First-principles data

* amorphous Al2O3 surface at a coverage of 7.2 OH per nm², surface Al atom (bonded to 4 O; 2.9 Å below the adsorbate-free surface's top heavy atom) beside reacted CF2 (turned into CH2F2O (with H2O from the slab, with no bond to the surface)), θ = 0.90 nm⁻²: PBEsol ΔSCF on r2SCAN+rVV10 geometries (remark: its lab check passed, but had no case like this; one small patch, and a learned potential made the glass; the surface is metastable, as it has a lower form; other products may be lower) Al 2p3/2 chemical shift referenced to the substrate's own Al 2p3/2 line 0.37 eV
* two-atom system of uncharged Cr and Sr in free space, lowest-lying state found, measured from the free-atom dissociation limit: scalar-relativistic r2SCAN (remark: not checked against measurements) E_int at R = 0.6 Å 870.8 eV, E_int at R = 0.7 Å 518.4 eV, E_int at R = 0.8 Å 309.9 eV, E_int at R = 0.9 Å 188.0 eV, E_int at R = 1 Å 119.1 eV, E_int at R = 1.1 Å 75.93 eV
* clean (111) surface of copper, Si atom (bonded to 3 H and C, and to 2 Cu of the surface) of intact adsorbed SiH3Me, θ = 1.14 nm⁻²: RPBE ΔSCF on r2SCAN+rVV10 geometries (remark: its lab check passed, but had no case like this) Si 2p3/2 core-level binding energy (CLBE, Fermi-level reference, aligned to one measured peak) 100.19 eV
* short-circuited Nb(110)/wurtzite Al0.67Sc0.33N(0001)/Nb(110) capacitor, single-domain ordered alloy film of 8 cation planes, less abundant cation in zigzag chains, atomically sharp contacts to bcc niobium strained to the film: r2SCAN+rVV10 (remark: not checked against measurements) average out-of-plane polar cation–anion displacement in the bulk 0.50 Å
* gas-phase dissociation ZnEt(OEt) → ZnEt + OEt: r2SCAN-D4//ωB97X-D3(BJ) (remark: not checked against measurements; a structure keeps a stray imaginary mode) 0 K bond dissociation energy 3.47 eV
* *SiCl2F2 → *SiClF2 + *Cl on C54-TiSi2(111) (Si-terminated): harmonic transition-state theory on RPBE//rev-vdW-DF2 300 °C reverse rate constant per site at unit coverages, log10(k/s⁻¹) 3.2, log10 of the reactive uptake coefficient per gas-surface collision at T = 300 °C -13.3
* the aqueous equilibrium [Bi(H2O)8]³⁺ + H2PO4⁻ ⇌ [Bi(H2PO4)(H2O)7]²⁺ + H2O, ligand, in any protonation state: phosphate: ωB97M-V/C-PCM//B3LYP-D4 with no outer waters (remark: the same calculation in ωB97M-V/SMD missed its lab check) log10 of the stability constant at 25 °C 13.5
* zinc-blende GaSb (F-43m), Cl on Sb's site, with the pure elements as reservoirs: HSE06 (remark: an unsure finite-size correction; not checked against measurements) ΔHf (EF = E_VBM + Eg/2) 0.98 eV, energetically most favorable charge state, Fermi level halfway between VBM and CBM 2 e, formation energy (charge +2, Fermi level at VBM) 0.10 eV, formation energy (charge 0, Fermi level at VBM) 1.11 eV, formation energy (charge -1, Fermi level at VBM) 1.84 eV, formation energy (charge -2, Fermi level at VBM) 2.72 eV
* aqueous complexation reaction [Pb(NH3)4(H2O)]2+ + NH3 = [Pb(NH3)5]2+ + H2O: r2SCAN-D4/SMD//B3LYP-D4 with no outer waters (remark: the same calculation in ωB97M-V/SMD missed its lab check; the method's mean absolute error on like measurements is 8.8 log units) log10 of the stability constant at 25 °C 0.1
* bare Pt(111), C atom (in C8H10O2Ru; bonded to 3 C and Ru; one of 2 alike) of the adsorbed product of the step Ru(dmbd)(CO)3 → Ru(dmbd)(CO)2* + CO* (dmbd = 2,3-dimethylbutadiene), coverage 0.94 per nm²: r2SCAN+rVV10 (remark: the program warned about the relaxation's electronic state; the product may have lower forms) shortest C-C bond distance 1.42 Å, length of the longest carbon–carbon bond 1.50 Å, C-Ru bond distance 2.18 Å, vertical distance above the highest heavy atom of the adsorbate-free surface 4.1 Å
* MnCl2(10-14), reaction Mn* + 2 Cl* + 2 Hacac(g) → Mn vacancy + Mn(acac)2(g) + 2 HCl(g) at a top Mn atom (originally bonded to 5 Cl), 1.58 nm² cell: rev-vdW-DF2//r2SCAN+rVV10 (remark: r2SCAN+rVV10 missed its lab check on which materials etch) ΔE_rxn per atom removed (overall reaction) 2.26 eV
* SnS2(1L)/Ga2S3(1L) stack (polar Ga2S3, α-In2Se3 prototype), 1×1 stacked on 1×1, lattice mismatch accommodated by straining the polar layer, polarized away from SnS2 with its sixfold-coordinated side in contact: rev-vdW-DF2 (remark: not checked against measurements) interlayer binding energy 17.27 meV/Å², distance from the top atomic plane of the lower layer to the bottom atomic plane of the upper layer 2.950 Å, ΔV (vacuum above minus vacuum below) -1.372 V
* gaseous FeF(CO)2⁻, triplet, anion of: dicarbonylfluoroiron: ωB97X-D3(BJ) Fe–F distance 1.869 Å, r(Fe-C) (center to ligand) 1.808 Å, θ_C-Fe-C 92 °, C-Fe-F bond angle 134 °
* the reactant complex of the gas-phase ligand exchange CuCl + SiH3N(CH3)2 → Cu(N(CH3)2) + SiH3Cl, singlet: PW6B95-D3(BJ)//ωB97X-D3(BJ) (remark: not checked against measurements) ΔH(298 K) relative to separated reactants -147.0 kJ mol⁻¹
* amorphous Si3N4 with 4.3 NH2 and 4.3 NH per nm², reaction SiMe2Cl2 → SiC2H6Cl* + Cl* (SiMe2Cl2 = dichlorodimethylsilane), 1.16 nm² cell, gas at 10 Pa: transition-state theory on r2SCAN+rVV10 (remark: this method missed its lab check on sticking probabilities; its edge-sharing tetrahedra may be unusually reactive; one patch of a glass that a learned potential made; the product can fall back, so it assumes a further step that takes 1 s; the slab has a lower form; with estimated vibrations) log10 of the net turnover frequency in s⁻¹ at 150 °C, neglecting competing reactions -5.0, log10 of the net turnover frequency in s⁻¹ at 250 °C, neglecting competing reactions -6.4, log10 of the net turnover frequency in s⁻¹ at 350 °C, neglecting competing reactions -7.6, log10 of the net turnover frequency in s⁻¹ at 450 °C, neglecting competing reactions -8.5
* AlN(10-10) from a bare start, with 6.5 N per nm² substituted, each by 3 F, 0.93 nm² surface cell: r2SCAN+rVV10 (remark: a rebuilt layer, which a real surface needn't reach) vacuum-level shift ΔE_vac from the unmodified surface, with the slab-interior potential as reference 1.96 eV
* an adlayer of atomic Ru on Ru(10-15), 1.35 nm² cell: optB88-vdW//rev-vdW-DF2 (remark: not checked against measurements; lies above a mixture of thinner and denser layers in rev-vdW-DF2) average formation energy per adsorbate at a coverage of 3.0 nm⁻², relative to bulk Ru 0.06 eV, average formation energy per adsorbate at a coverage of 11.8 nm⁻², relative to bulk Ru 0.06 eV, average formation energy per adsorbate at a coverage of 14.8 nm⁻², relative to bulk Ru 0.06 eV
* the gas-phase reaction SiMe3(tBu) → SiMe3 + tBu: PBE0-D3(BJ) bond dissociation enthalpy at 298 K 320.5 kJ mol⁻¹, ΔS_rxn at 298 K and 1 bar 206 J/(mol K)
* InAl7N8 (Cm), Y-for-In substitution, alloy with ordered site occupancies: r2SCAN with HSE06 band edges + a polaron self-interaction correction ZPL (e⁻ capture at q = +1) 3.94 eV, relaxation energy for electron capture in charge state +1 0.64 eV, mean phonon energy ħω for electron capture at q = +1 68 meV, lower bound on the electron–phonon coupling strength (Huang–Rhys S) for electron capture at defect charge +1 9.5, classical NMP barrier (e⁻ capture, initial charge state +1) 4.24 eV, full width at half maximum of the emission band at room temperature for electron capture at charge +1 0.53 eV
* Ge–H bond-breaking reaction of Ge(SiH3)3–H, a cluster model for SiGe, with OH⁻(aq), 3 additional explicit water molecules, 1 M etchant, direct pathway without adduct formation: ωB97M-V/C-PCM//B3LYP-D4 (remark: this method missed its lab check) free energy of the pre-reaction complex with respect to the isolated reactants at 25 °C 43.8 kJ mol⁻¹, Gibbs energy of the transition state relative to the separated reactants (2 Ge-O bonds form, Ge-H breaks and H transfer, 25 °C) 128.5 kJ/mol, ΔGPC relative to isolated reactants (T = 25 °C) 30.7 kJ mol⁻¹
* aqueous-phase Si–O bond scission in the SiO2 cluster model Si(OSiH3)(OH)2-OSiH3 by HF in the presence of HCl, 3 more waters included explicitly, 1 mol dm⁻³ etchant with its components already associated, proceeds associatively: LC-ωPBE-D3(BJ)/SMD//B3LYP-D4 (remark: this method missed its lab check) ΔGPC relative to isolated reactants (T = 25 °C) 15.3 kJ mol⁻¹
* gaseous ZrOI, name: iodooxozirconium: ωB97M-V//ωB97X-D3(BJ) (remark: spin-contaminated) Zr 5s character of the excess-electron orbital in the relaxed anion 63 %, Zr 4d character of the excess-electron orbital in the relaxed anion 13 %, contribution from outside the free atoms' occupied shells to the extra electron's orbital in the optimised anion 17 %, excess-electron orbital RMS radius (optimised anion) 2.3 Å
* tetragonal (P42/nmc) HfO2 with Gd on 12.5% of the cation sites, Ce on 6.25% of the cation sites and compensating vacancies on 3.12% of the O sites, stress-free, one quasi-random Hf26Gd4Ce2O62 cell: r2SCAN+rVV10 (remark: this method missed its lab check; the polar phase is strongly distorted; the tetragonal cell is distorted, and is tetragonal only on average) relative energy with respect to the ferroelectric Pca2_1 phase -12.9 meV per formula unit
* GaN, Co-for-Ga substitution, most favourable atomic arrangement for each defect charge: HSE06 (remark: not checked against measurements) ε(0/-1) − E_VBM at ΔV/V = -1.5% (hydrostatic) 1.528 eV, ε(0/-1) − E_VBM at ΔV/V = +1.5% (hydrostatic) 1.450 eV, ε(0/-1) − E_VBM at -2% biaxial (001) strain 1.500 eV, ε(0/-1) − E_VBM at +2% biaxial (001) strain 1.328 eV, thermodynamic transition level (0/-1) relative to the valence band maximum, uniaxial stress along [100] giving -1% strain, energetically preferred orientation 1.462 eV, thermodynamic transition level (0/-1) relative to the valence band maximum, uniaxial stress along [100] giving +1% strain, energetically preferred orientation 1.453 eV